First-principles data

At the DFT (PBEsol) level, TiV3S8 (titanium vanadium sulfide) (Immm) shows a volume of 17.3 Å³/atom.
According to DFT (PBEsol), Y3FeAg intermetallic (P21/m) has a volume of 23.7 Å³/atom.
At the DFT (r2SCAN) level, Cu6AsPS4Se4 (Amm2) shows a volume of 19.2 Å³/atom.
At the DFT (r2SCAN) level, Mo2Co2IrSi4 (molybdenum cobalt iridium silicide) (Cm) shows a volume of 14.4 Å³/atom.
According to DFT (r2SCAN), V6Cr5In intermetallic (Immm) has a volume of 13.0 Å³/atom.
According to DFT (PBEsol), ZrNb2CrC4 (zirconium niobium chromium carbide) (R3m) has a volume of 10.7 Å³/atom.
At the rev-vdW-DF2 level, ordered Hf0.25Zr0.75S2 (R-3m) shows a volume of 23.1 Å³/atom.
According to MACE-MPA-0 (machine-learned potential), MnVB6 (manganese vanadium boride) (Cm) has a volume of 7.5 Å³/atom.
According to PET-MAD-S 1.6 (machine-learned potential), Ir3Pt intermetallic (P4/mmm) has a volume of 14.5 Å³/atom.
At the DFT (r2SCAN) level, RuNiSi (ruthenium nickel silicide) (Pnma) shows a volume of 11.8 Å³/atom.
At the DFT (PBEsol) level, Cs2RbCrF6 (cesium rubidium chromium fluoride) (Fm-3m) shows a volume of 18.9 Å³/atom.
According to DFT (PBEsol), Cd2Mg3ZnS6 (cadmium magnesium zinc sulfide) (Pm) has a volume of 22.7 Å³/atom.
At the DFT (r2SCAN) level, Mg5Pt2 (C2/c) shows a volume of 18.9 Å³/atom.
According to DFT (PBEsol), Rb3RhCl6 (rubidium rhodium chloride) (P-3m1) has a volume of 33.7 Å³/atom.
At the PET-OMat-S (machine-learned potential) level, CdSn3Se4 (R-3m) shows a volume of 26.8 Å³/atom.
According to DFT (r2SCAN), Ca2PdCuAl4 (Amm2) has a volume of 19.5 Å³/atom.